Simulation summary

* gold dialuminide (Fm-3m), Pt impurity, Δμ_i ≤ 0 and vacancy E_f ≥ 0 as the only bounds on the rich limits, no limits from other compounds: optB86b-vdW on r²SCAN geometries (remark: the same calculation in r2SCAN missed its lab check; this route is in doubt) activation energy for Al-vacancy-mediated diffusion at equilibrium under Au-rich conditions, referenced to the most stable site 3.06 eV, activation energy for Al-vacancy-mediated diffusion at equilibrium under Al-rich conditions, referenced to the most stable site 5.70 eV
* aqueous-phase reaction of HF2⁻ with SiH(SiH3)2-SiH3 (Si cluster model) that breaks the Si-Si bond, no explicit water beyond the model, etchant concentration 1 mol·L⁻¹, direct mechanism, no adduct formed: ωB97M-V/C-PCM//B3LYP-D4 (remark: this method missed its lab check; the change with temperature is unreliable; B3LYP-D4 and ωB97M-V disagree, so the saddle may be misplaced; a lower path may exist; with so few waters the barrier may be far off) per-bond log10 TST rate (rate in s⁻¹) for 1 M etchant at T = 80 °C -0.5
* Sn adatom on Hf(0001): r²SCAN+rVV10 (remark: this method missed its lab check on barriers; the slab's magnetism may be an artefact) lowest hopping diffusion barrier 0.191 eV
* Si(110), with one H on each top Si atom, then modified (added H: 6.4 per nm²), recoil ejection of H from the surface, kick along the outward normal to the H atom, which has 1 H-Si bond to the surface and is outermost, 1.25 nm² cell at 0 K, one trajectory after a recoil of 4.058 eV: r²SCAN molecular dynamics H kinetic energy perpendicular to the surface at 2.03 fs 2.92 eV, H kinetic energy perpendicular to the surface at 4.65 fs 1.39 eV, H kinetic energy perpendicular to the surface at 8.53 fs 0.61 eV, H kinetic energy perpendicular to the surface at 13.98 fs 0.30 eV
* amorphous In-Ga oxide (In:Ga = 1:2), O atom (bonded to 2 In and 2 Ga at 1.92 to 2.29 Å), defect-free, quenched sample 7: HSE06 on r²SCAN geometries (remark: such values missed their lab check; a learned potential made the glass) ¹⁷O NMR quadrupolar coupling parameter C_Q 1.49 MHz
* elemental ruthenium (P6_3/mmc), free-standing (11-20) slab, 0.68 nm thick,, slab of 5 atomic layers, ordered N adlayer (5 atoms/nm²) on the top surface, 300 K, transport along [0001], projected onto atomic spheres: r2SCAN (remark: magnetic here, unlike the bulk, perhaps spuriously; functionals differ widely on its moments) relative contribution of adsorbed nitrogen to the ballistic conductance 1.7 %, fraction of the ballistic conductance carried by layer 1 from the top 23.8 %, fraction of the ballistic conductance carried by layer 2 from the top 15.1 %, fraction of the ballistic conductance carried by layer 3 from the top 17.8 %, fraction of the ballistic conductance carried by layer 4 from the top 17.1 %, fraction of the ballistic conductance carried by layer 5 from the top 24.5 %
* hafnon (hafnium(IV) silicate), vacancy-La pair (V(O)–La(Hf)), charge -1, atom: O with 1 Si at 1.60 Å, 1 Hf at 2.16 Å and 1 La at 2.35 Å, 2.4 Å from the defect: PBEsol ΔSCF on r²SCAN geometries (remark: such values missed their lab check) ΔBE(O 1s) vs. defect-free bulk -0.71 eV
* YF3(010) surface, ligand transfer F* + Si(CH3)4 → CH3* + SiF(CH3)3, which hands CH3 to a top Y atom (originally bonded to 8 F), in-plane supercell area: 1.66 nm2: r²SCAN+rVV10 change in zero-point energy from the adsorbed state to the transition state 0.00 eV, ZPVE correction to the saddle-point energy relative to isolated reactants 0.04 eV, ZPE contribution to the adsorption energy of the unreacted adsorbed state 0.04 eV, zero-point contribution to the reaction energy with reactants and products both at infinite separation -0.04 eV
* CuAl2 (I4/mcm), randomly placed Re atoms on Cu sites, 2.9 per 100 lattice sites, or 9% of the Cu sites: PBEsol shortest Re–Re distance 2.40 angstrom, minimum interatomic distance r_min for Re-Cu pairs 2.47 angstrom, minimum interatomic distance r_min for Re-Al pairs 2.54 angstrom, shortest Cu–Cu distance 2.33 angstrom, minimum interatomic distance r_min for Cu-Al pairs 2.48 angstrom, shortest Al–Al distance 2.67 angstrom
* quartz-type germanium(IV) oxide, substitutional Al on the Ge site (Al(Ge)), M_tot = 1 μ_B at q = 0, M_tot = 0 μ_B at q = -1: HISS (remark: this method missed its lab check) E(-/0) - E_VBM 2.12 eV, E_CBM - E(-/0) 4.79 eV
* gaseous tert-butylamine (tBuNH2), N atom (bonded to 2 H and C), single molecule in vacuum: CCSD(T) with a fixed core hole on r²SCAN+rVV10 geometries N 1s binding energy shift relative to N bonded to 3 H in gas-phase NH3 -0.88 eV
* β-Ga2O3 (C2/m) with Pb on 4.17% of the Ga sites (1.6×10²¹ cm⁻³), periodic array of neutral dopants, site beside 6 O, at the undoped r2SCAN lattice, site symmetry m, no spin-orbit coupling: LAK on r²SCAN geometries (remark: not checked against measurements; another form is close in energy, and other methods may prefer it) change in VBM energy due to doping, with the host atom cores as reference -0.012 eV, unfolded spectral weight of the valence band maximum 91 %, atom-projected weight of Pb at the valence band edge E_V 0.4 %, exchange splitting of the valence band maximum (minority minus majority spin) 0.037 eV
* gas-phase dissociation LaH(NMe2)2 → LaH(NMe2) + NMe2: B2GP-PLYP-D3(BJ)//ωB97X-D3(BJ) (remark: not checked against measurements) bond cleavage energy at 0 K 3.61 eV
* clean bixbyite Y2O3(111) surface, Cl atom (bonded to Mo, and to Y of the surface; Cl-Mo 2.67 Å, Cl-surface Y 2.77 Å) of intact adsorbed MoO2Cl2, coverage 0.52 × 10¹⁴ cm⁻²: PBEsol ΔSCF on r²SCAN+rVV10 geometries (remark: not checked against measurements; partly dissociated, with a bond stretched by over 18%; at best metastable, as a reacted form is lower) Cl 2p3/2 binding energy shift relative to Cl bonded to Mo in gas-phase MoO2Cl2 -3.13 eV
* single Zn-for-Mo substitution 4.6 Å deep in the Mo/Si-terminated (110) slab of tetragonal MoSi2: rev-vdW-DF2 Zn height above the topmost atoms of the clean surface -4.36 angstrom, Zn displacement from the ideal lattice site 0.20 angstrom, nearest Zn–Si separation 2.62 angstrom, nearest Zn–Mo separation 3.06 angstrom, atoms-in-molecules (AIM) charge of zinc 0.23 e, max. host atom displacement 0.17 angstrom
* (101) face of alpha-cristobalite SiO2 with 2.4 O-bound trimethylsilyl groups and 2.4 OH groups per square nanometre, C atom (in a molecule with no bond to the surface; bonded to 3 H and C) of intact adsorbed BuOH, coverage 0.61 × 10¹⁴ cm⁻²: PBEsol ΔSCF on r²SCAN+rVV10 geometries (remark: not checked against measurements; one of several forms of this termination) core-level C 1s binding-energy shift (relative to C bonded to 3 H and C in gaseous BuOH) -0.81 eV